Computed values

scandium trialuminide (Al3Sc) in Pm-3m, Mn-for-Sc substitution
functional: r2SCAN + defect scattering theory
remark: not checked against measurements
specific residual resistivity (dilute limit): 12.7 μΩ cm per at.%

gold (Au) in Fm-3m, substitutional Pd
functional: RPBE + defect scattering theory
specific residual resistivity (dilute limit): 0.404 μΩ cm per at.%

Ni2Al3 in P-3m1, Ti interstitial
functional: RPBE + defect scattering theory
remark: not checked against measurements
Tr(Δρ0)/(3c) (c → 0): 22.8 μΩ cm per at.%

titanium disilicide (TiSi2) in Cmcm, Pt-for-Si substitution, the 4c Si site whose nearest neighbor is Si at 2.38 Å
functional: LAK + defect scattering theory
remark: not checked against measurements
Tr(Δρ0)/(3c) (c → 0): 57.0 μΩ cm per at.%

niobium (Nb) in Im-3m, O interstitial
functional: r2SCAN + defect scattering theory
specific residual resistivity (dilute limit): 4.66 μΩ cm per at.%

Ni3Si in Pm-3m, Ni vacancy
functional: RPBE + defect scattering theory
remark: not checked against measurements
specific residual resistivity (dilute limit): 22.3 μΩ cm per at.%

zirconium trialuminide (Al3Zr) in I4/mmm, off-center F on the Al site, the 4d Al site, D023 structure
functional: r2SCAN + defect scattering theory
remark: not checked against measurements
Tr(Δρ0)/(3c) (c → 0): 44.5 μΩ cm per at.%
dilute-limit defect resistivity per at.% for current along a: 32.4 μΩ cm per at.%
out-of-plane (c-axis) residual resistivity per at.%, dilute limit: 68.8 μΩ cm per at.%

ruthenium aluminide (RuAl) in Pm-3m, Co-for-Al substitution
functional: r2SCAN + defect scattering theory
remark: not checked against measurements; it's magnetic in only some functionals
specific residual resistivity (dilute limit): 6.48 μΩ cm per at.%